polar orthorhombic (Pca21) ZrO2 with Zn on 6.25% of the cation sites and Mo on 6.25% of the cation sites, stress-free, one quasi-random Zr28Zn2Mo2O64 cell, uniform polarization reversal through the tetragonal structure by LDA (remark: the same calculation in r2SCAN+rVV10 missed its lab check; probably an upper bound; the tetragonal structure is distorted; real films switch at far lower fields) -> intrinsic coercive field from the path's steepest slope (forward) 6.6 MV/cm, intrinsic coercive field from the path's steepest slope (backward) 7.5 MV/cm
C (Fd-3m), Fe on C's site, charge -1, spin 1/2, about C3v symmetry, nucleus: Fe with 4 C at 1.75 Å, part of the defect and with the most spin by HSE06 (remark: transition-metal guests' couplings missed their lab check; the orbital term is left out, and may be large) -> isotropic ⁵⁷Fe hyperfine coupling a -0.40 MHz, axial ⁵⁷Fe hyperfine coupling b (A∥ = a + 2b) 22.2 MHz
bare Rh(111) surface, reaction BH3 → BH2* + H* (dissociative adsorption), 0.99 nm² surface cell by r2SCAN+rVV10 (remark: r2SCAN+rVV10's magnetism here may be an artefact) -> zero-point correction to the adsorption energy before reaction 0.01 eV
bare (0001)-oriented α-Al₂O₃ substrate, ordered monolayer of the phosphonic acid C6H2F5O3P (R-PO(OH)2 → RPO3H* + H*, R = pentafluorophenyl, H* on a surface anion), grafting density 2.04 molecules/nm², 2 per simulation cell by optB88-vdW on rev-vdW-DF2 geometries (remark: not checked against measurements; protons moved, so the layer isn't quite the equation's product; includes a rearrangement of the surface) -> reaction energy per molecule (from the uncoated surface and the gas, negative if favourable) -4.76 eV
silicon carbodiimide nitride (Si₂CN₄) (Aea2), nickel replacing silicon (Ni(Si)) by DD-RSH-CAM (remark: this charge state isn't settled) -> distance from the Ni atom to its nearest neighbour, N (charge +2) 1.94 Å, displacement of the Ni atom from the lattice site (charge +2) 0.30 Å, distance from the Ni atom to its nearest neighbour, N (charge +1) 1.87 Å, displacement of the Ni atom from the lattice site (charge +1) 0.32 Å, distance from the Ni atom to its nearest neighbour, N (charge 0) 1.81 Å, displacement of the Ni atom from the lattice site (charge 0) 0.15 Å
0.25 ML O(hcp)/Ru(0001)-(2×2), F atom (bonded to C; one of 6 alike) of intact adsorbed hexafluorobutadiene, coverage 0.99 × 10¹⁴ cm⁻² by r2SCAN ΔSCF on r2SCAN+rVV10 geometries (remark: not checked against measurements; at best metastable, as a reacted form is lower; a bond of the surface opens) -> core-level F 1s binding-energy shift (relative to F bonded to C in gaseous C4F6, a mean over 6 such atoms, after adding the adsorbate-free surface's work function) -3.87 eV, initial-state part of the F 1s shift (relative to F bonded to C in gaseous C4F6, a mean over 6 such atoms, after adding the adsorbate-free surface's work function) -1.05 eV, final-state (screening) part of the F 1s shift (relative to F bonded to C in gaseous C4F6, a mean over 6 such atoms, after adding the adsorbate-free surface's work function) -2.82 eV
am-Ta₂O₅ with a surface OH concentration of 4.7 per nm², Ti atom (in C4H13N2OTi; bonded to O and 2 N, and to 2 O of the surface) of the adsorbed product of the step O-Ti(NMe2)3* + H2O → O-Ti(NMe2)2(OH)* + HNMe2 (earlier: Ti(NMe2)4 binds at O-H and loses NMe2 as HNMe2), coverage 0.79 × 10¹⁴ cm⁻² by r2SCAN on r2SCAN+rVV10 geometries (remark: one small patch, and a learned potential made the glass; the surface is metastable, as it has a lower form; the product may have lower forms) -> Bader charge of Ti (ground state) 2.15 e, Bader charge of Ti (with the core hole, counting its charge) 1.92 e, adsorbate's gain of Bader electrons with the core hole (which overstates the charge transfer) 0.40
loss of one H atom from adsorbed H₂O to the Mo(110) surface, leaving OH* and H*, at a C₆H₆ precoverage of 1.7 per nm², surface cell area 1.75 nm² by optB88-vdW//rev-vdW-DF2 (remark: not checked against measurements) -> reaction energy (each species adsorbed separately) -1.39 eV